formula	symmetry	system	functional	remark	result
TaB2	P6/mmm, no. 191	substitutional Ge impurity at the Ta site	r²SCAN	-	Bader charge of Ge 0.78 e; magnetic moment of Ge 0 μB; relaxation volume 3.3 Å³; shortest Ge-B distance 2.42 Å; shortest Ge-Ta distance 3.10 Å
Si0.5Ge0.5(100)-(2×1) with the dangling bond of every dimer atom saturated by one Cl	-	surface Ge atom (bonded to H and 3 Si; 2.0 Å below the adsorbate-free surface's top heavy atom) beside reacted SiH3(NiPr2) (split into C6H16ClNSi (with Cl from the slab, with no bond to the surface) and H (on Ge)), adsorbate coverage of 0.82 per nm²	r²SCAN on r²SCAN+rVV10 geometries	one random arrangement of the alloy; other products may be lower	Bader charge of Ge (ground state) 0.08 e; Bader charge of Ge (with the core hole, counting its charge) -0.55 e
an extra Ge atom in amorphous sp²-bonded BN	-	charge 0, mean over cells	r²SCAN	the glass is a bond-switching model	Bader charge of Ge (at the transition state of migration) 1.07 e; net spin moment (at the transition state of migration) 0.0 μB; distance from Ge to its nearest atom (at the transition state of migration) 2.05 Å; strain energy of the glass (at the transition state of migration) 1.80 eV
Ir	Fm-3m, no. 225	(111) cleavage through a layer of substitutional Ge on Ir sites, 3.91 Ge atoms/nm² (1 per 4 primitive in-plane cells), charge-neutral supercell, cleavage plane between atomic layers 2.22 Å apart, Ge in the crystal prior to cleavage	r²SCAN	-	Bader charge of Ge 0.81 e; shortest Ge-Ir distance 2.72 Å; expansion normal to the sheet 0.02 Å
clean m-HfO2(-111)	-	Ge atom (in Cl3Ge; bonded to 3 Cl, and to O of the surface) of reacted GeCl4 (split into Cl3Ge (on Hf and O) and Cl (on Hf)), adsorbate coverage of 0.76 per nm²	r²SCAN on r²SCAN+rVV10 geometries	other products may be lower	Bader charge of Ge (ground state) 2.07 e